With HSE06, we obtain for the (010) face of IrPTe (space group Pmn2₁) (19.6 Å thin film) (remark: doubtful) a work function Φ of 4.88 eV. With PBEsol+SOC, we obtain for a (0001)-cut slab of Mo₂Ti₃ (~9 Å slab cut parallel to the {111} planes of the cubic parent structure) a work function Φ of 3.77 eV.